crystal & space group & system & method & remark & result & lab value \\
\hline
monoclinic LiLuOF$_{2}$ & P2$_{1}$/c, No. 14 & - & DFT (r2SCAN) & - & mass density 6.75 g/cm^3; energy above the convex hull of competing phases 30 meV per atom; E$_{coh}$ per atom 5.83 eV per atom & - \\
LiBaBiS3 & Cmcm & - & DFT (PBE) & - & formation enthalpy -1.24 eV per atom & - \\
Cs7Fe4As4Br5 & P4/mmm & - & DFT (r2SCAN) & - & maximum local moment m$_{max}$ 2.96 μ_B; μ$_{0M}$ 0.00 T; spin polarization ratio at the Fermi energy (absolute value) 0.0 %; energetic preference for ferromagnetism over the lowest-lying alternative ordering -389 meV per magnetic atom & - \\
orthorhombic Li$_{5}$GeN$_{3}$ & Pmmn, No. 59 & - & hybrid DFT (HSE06) & - & calculated min. direct gap 3.12 eV & - \\
triclinic Cu$_{2}$Mg$_{3}$Ni$_{2}$O$_{8}$ & P$\bar{1}$, No. 2 & - & DFT (r2SCAN) & - & V/N 9.7 A^3/atom & - \\
tetragonal CdInGaTe$_{4}$ & I$\bar{4}$, No. 82 & - & DFT (r2SCAN) & - & formation enthalpy -0.49 eV per atom & - \\
Gd2RhAl6Si4 & R-3m & - & DFT (r2SCAN) & the magnetic order is undecided & maximum local moment m$_{max}$ 7.07 μ_B; μ$_{0M}$ 0.66 T; spin polarization ratio at the Fermi energy (absolute value) 14 %; energetic preference for ferromagnetism over the lowest-lying alternative ordering 2 meV per magnetic atom & - \\
Ruddlesden–Popper Cs$_{2}$PbI$_{4}$ & - & - & r²SCAN+rVV10 & - & mass density 4.41 g/cm^3; energy above the convex hull of competing phases 53 meV per atom; E$_{coh}$ per atom 2.81 eV per atom & - \\
monoclinic KMgNiF$_{7}$ & C2/m, No. 12 & - & DFT (r2SCAN) & - & formation enthalpy -2.66 eV per atom & - \\
rhombohedral YInTe$_{2}$ & R$\bar{3}$m, No. 166 & - & r²SCAN+rVV10 & - & bulk elastic modulus 34 GPa & - \\
rocksalt thulium arsenide & - & - & DFT (PBE) & - & formation enthalpy -1.51 eV per atom & formation enthalpy -72.8 kcal/mol (NaCl structure) \\
CuTiS2 & P3m1 & - & DFT (r2SCAN) & - & magnetic moment 0.25 Bohr magnetons per atom & - \\
monoclinic K$_{3}$As$_{7}$ & P2$_{1}$/m, No. 11 & - & r²SCAN+rVV10 & - & magnetic moment 0.00 Bohr magnetons per atom & - \\
monoclinic Cs$_{3}$K$_{2}$V$_{3}$F$_{11}$ & C2/m, No. 12 & - & r²SCAN+U & - & formation enthalpy -3.02 eV per atom & - \\
wurtzite gallium arsenide & P6$_{3}$mc, No. 186 & - & DFT (r2SCAN) & - & calculated bandgap energy 0.97 eV & GaAs (F-43m): band gap 1.42 eV (300 K, bulk) \\
rhombohedral TlYTe$_{2}$ & R$\bar{3}$m, No. 166 & - & hybrid DFT (HSE06) & - & calculated bandgap energy 1.01 eV & - \\
tetragonal KCuF$_{4}$ & I4/mcm, No. 140 & - & DFT (r2SCAN) & - & V/N 15.3 A^3/atom & - \\
trigonal Mg$_{3}$As$_{2}$Cl$_{12}$ & P3, No. 143 & - & hybrid DFT (HSE06) & - & calculated min. direct gap 5.05 eV & - \\
orthorhombic BeUN$_{2}$ & Cmcm, No. 63 & - & DFT (r2SCAN) & - & mass density 10.80 g/cm^3; energy above the convex hull of competing phases 58 meV per atom; E$_{coh}$ per atom 6.11 eV per atom; density of states at the Fermi level 0.09 per eV per atom & - \\
hR24-WB3 & R-3m & - & DFT (r2SCAN) & - & bulk elastic modulus 300 GPa & - \\
trigonal gallium germanium telluride (GaGeTe) & P$\bar{3}$m1, No. 164 & - & r²SCAN+rVV10 & - & V/N 27.6 A^3/atom & - \\
CsTa(PO₄)₂ & C2/m & - & hybrid DFT (HSE06) & - & calculated bandgap energy 5.11 eV & - \\
orthorhombic K$_{2}$Pt$_{3}$Se$_{4}$ & Fmmm, No. 69 & - & DFT (r2SCAN) & - & formation enthalpy -0.77 eV per atom & - \\
tetragonal europium fluorobromide (EuBrF) & P4/nmm, No. 129 & - & BEEF-vdW & the magnetic order is undecided & magnetic moment 2.33 Bohr magnetons per atom & - \\
tetragonal Na$_{4}$CO$_{4}$ & I$\bar{4}$2m, No. 121 & - & DFT (PBE) & - & formation enthalpy -1.41 eV per atom & - \\
tetragonal CaS·2H$_{2}$O & P4mm, No. 99 & - & r²SCAN+rVV10 & - & magnetic moment 0.00 Bohr magnetons per atom & - \\
orthorhombic sodium cobalt oxide (NaCoO$_{2}$) & Pna2$_{1}$, No. 33 & - & DFT (r2SCAN) & - & mass density 3.59 g/cm^3; energy above the convex hull of competing phases 152 meV per atom; E$_{coh}$ per atom 4.30 eV per atom & - \\
triclinic LiNiMn$_{2}$F$_{7}$ & P$\bar{1}$, No. 2 & transition: Curie & r²SCAN+U fit to orders & - & Curie-Weiss temperature from energy mapping -51 K & - \\
cubic ScPtAuIn & F$\bar{4}$3m, No. 216 & - & DFT (PBE) & - & magnetic moment 0.00 Bohr magnetons per atom & - \\
cubic Gd$_{2}$Rh$_{6}$B & Fm$\bar{3}$m, No. 225 & - & DFT (r2SCAN) & - & maximum local moment m$_{max}$ 7.02 μ_B; μ$_{0M}$ 1.20 T; spin polarization ratio at the Fermi energy (absolute value) 7 %; energetic preference for ferromagnetism over the lowest-lying alternative ordering 1 meV per magnetic atom & - \\
hexagonal Ti$_{3}$V$_{2}$Sb$_{3}$ & P6$_{3}$/mcm, No. 193 & - & DFT (PBEsol) & - & formation enthalpy -0.35 eV per atom & - \\
A15 Cr$_{3}$Ge & - & spin polarisation off & DFT (r2SCAN) & - & mass density 8.08 g/cm^3; E$_{coh}$ per atom 3.50 eV per atom; density of states at the Fermi level 0.72 per eV per atom & Cr3Ge (cubic, Pm-3n): density 7.28 g/cm³ \\